DFT results

r2SCAN meta-GGA predicts that Au2Gd [I4/mmm] has a V_zz(Au) of -9.45 ×10²¹ V/m² and a η of the EFG at Au of 0.08. r2SCAN meta-GGA predicts that AuMg4Ca [Pmma] has a V_zz(Au) of -5.01 ×10²¹ V/m² and a η of the EFG at Au of 0.60. r2SCAN + spin-orbit coupling predicts that Ca2NiMnO6 [P312] has an orbital magnetic moment of manganese with spins along [1 −1 0] of -0.014 μB. r2SCAN meta-GGA predicts that PtPd3B [Imma] has a V_zz(Pt) of 2.89 ×10²¹ V/m² and a η of the EFG at Pt of 0.13. r2SCAN meta-GGA predicts that Y3Pt2Si3 [Cmcm] has a V_zz(Pt) of 23.8 ×10²¹ V/m² and a η of the EFG at Pt of 0.25. r2SCAN+rVV10 predicts that Rh2CuF11 [Iba2] has an on-site magnetic moment m_Cu of 0.78 μB and an on-site magnetic moment m_Rh of 0.74 μB. r2SCAN meta-GGA gives ZnFeCaP [P4/nmm] an AFM ordering temperature (T_N) of 403 K and a velocity of the slowest spin waves of 39 km s⁻¹. r2SCAN + spin-orbit coupling gives MnLiRbSe2 [I-4m2] a Mn orbital magnetic moment (spin quantization axis along c) of 0.019 μB and an orbital magnetic moment of manganese with spins along [1 −1 0] of 0.015 μB. r2SCAN+rVV10 with HSE06 band edges gives the Ho (0001)/V2MoO8 (010) interface (remark: this method failed a lab check: a barrier's change between two metals on one substrate; 4f levels left out) an n-type Schottky barrier height of -0.39 eV. r2SCAN meta-GGA gives a neutral Zn vacancy in antiperovskite Mn3ZnN [Pm-3m] (Zn-rich) a defect formation energy without geometry optimisation of 2.03 eV. r2SCAN meta-GGA predicts that β-Ga2O3 (010) contacted by LuB2 has an interfacial energy of -1.91 J m⁻². r2SCAN meta-GGA gives Zn2AuCaSi [I4mm] an absolute value of eQV_zz/h at the gold nucleus of 273 MHz and a position of the highest-frequency peak in the gold NQR spectrum of 137 MHz. r2SCAN meta-GGA gives glassy Fe0.72Zr0.11B0.17 (remark: a learned potential made the glass; the density missed its lab check) a Young's modulus of 134.650 GPa, a mean coordination by solid-angle shells of 12.013 and a mean bond length by solid-angle shells of 2.558 Å. r2SCAN meta-GGA predicts that ScAg2F6 [Pnnm] has a Curie point temperature of 18 K, a spin-wave exchange stiffness D of 78 meV Å² and an exchange stiffness A of 0.21 pJ/m. r2SCAN+U predicts that FeMgP4O12 [C2/c] (at T = 300 K) has an a-axis lattice thermal conductivity of 2.3 W m-1 K-1, a b-direction phonon thermal conductivity k_ph of 3.1 W m-1 K-1 and a κ_L,c of 2.5 W m-1 K-1. r2SCAN meta-GGA predicts that AuAgMg [Cmcm] has a V_zz(Au) of -11.1 ×10²¹ V/m², a η of the EFG at Au of 0.97, an absolute value of eQV_zz/h at the gold nucleus of 146 MHz and a position of the highest-frequency peak in the gold NQR spectrum of 83.8 MHz. r2SCAN meta-GGA predicts that Y2MgZn [P4/mmm] has a Ranganathan–Ostoja-Starzewski anisotropy index of 3.0. r2SCAN meta-GGA predicts that Pd3Cu6Au [P21/m] has a V_zz(Au) of 3.31 ×10²¹ V/m², a η of the EFG at Au of 0.20, an absolute value of eQV_zz/h at the gold nucleus of 43.8 MHz and a position of the highest-frequency peak in the gold NQR spectrum of 22.0 MHz. r2SCAN + spin-orbit coupling predicts that BaAc2MnS5 [I4/mcm] has a Mn orbital magnetic moment (spin quantization axis along c) of 0.006 μB and a m_orb(Mn) for M ∥ a of 0.008 μB. r2SCAN + spin-orbit coupling predicts that Al3CoHf2 [P63/mmc] has a Hf orbital magnetic moment (spin quantization axis along c) of -0.018 μB and a m_orb(Hf) for M ∥ a of -0.027 μB. r2SCAN meta-GGA predicts that osmium-189 Mössbauer spectra of Os2Pu [Fd-3m] has an e²qQ for Os of -19.63 mm/s, a V_zz(Os) of -27.6 ×10²¹ V/m² and a η of the EFG at Os of 0.00. r2SCAN+rVV10 with HSE06 band edges predicts that Pnma Cd2GeAs4(001) on P21/c La2SiO5(100) has a VBO (Cd2GeAs4 − La2SiO5) of 2.48 eV and a CBO (Cd2GeAs4 − La2SiO5) of -3.03 eV. r2SCAN+rVV10 gives a bilayer with GaTe on top of PbI2 an interface dipole Δ of 0.024 eV. r2SCAN meta-GGA predicts that the 197Au Mössbauer spectrum of BaMg2AgAu [I4mm] has an electric quadrupole splitting at the gold nucleus of -1.28 mm/s, a V_zz(Au) of -12.1 ×10²¹ V/m² and a η of the EFG at Au of 0.00. r2SCAN + spin-orbit coupling gives MnZnBi2O6 [P4mm] a m_orb(Mn) for M ∥ a of -0.016 μB. r2SCAN meta-GGA gives WCaBa2N4 [Fddd] a hole-polaron mass m_pol of 3.0 m₀. r2SCAN+rVV10 predicts that lithium tartrate [Cc] (at T = 300 K) has an a-axis lattice thermal conductivity of 3.7 W m-1 K-1, a b-direction phonon thermal conductivity k_ph of 2.9 W m-1 K-1 and a κ_L,c of 1.4 W m-1 K-1. r2SCAN meta-GGA predicts that NiAsO2 [R-3m] has a Curie point temperature of 75 K, a mean-field transition temperature T_MF of 96 K, a paramagnetic Curie–Weiss temperature of 96 K and a magnon bandwidth of 47 meV. r2SCAN with HSE06 band edges predicts that the Mg_Ga defect in ordered In0.5Ga1.5O3 [Cm] (2a site (0.49, 0, 0.52), most favorable growth conditions for the defect) (remark: The perfect crystal gains by a distortion that a defect or a carrier set off in another calculation, so it is probably unstable at 0 K, and these numbers are for the undistorted form) has a ΔH_f (E_F = E_VBM + E_g/2) of 1.46 eV. r2SCAN meta-GGA predicts that AuPdSc [I4mm] has a V_zz(Au) of -18.0 ×10²¹ V/m², a η of the EFG at Au of 0.00, an absolute value of eQV_zz/h at the gold nucleus of 238 MHz and a position of the highest-frequency peak in the gold NQR spectrum of 119 MHz. r2SCAN + spin-orbit coupling predicts that GeNb2O6 [C2/c] has an intrinsic thermopower at 900 K of 145 uV/K. r2SCAN meta-GGA predicts that Sn2Ga3IrSc3 [P-62m] has a V_zz(Ir) of 2.71 ×10²¹ V/m² and a η of the EFG at Ir of 0.00.